MgNiIn in Fddd, #70 | r2SCAN | colour CIELAB (L*) 78 | colour CIELAB (a*) 4 | colour CIELAB (b*) 0.00 | colour CIELAB (C*) 4
YCoGe2 in Cmcm, #63 | r2SCAN | colour CIELAB (L*) 69 | colour CIELAB (a*) 3 | colour CIELAB (b*) -3 | colour CIELAB (C*) 4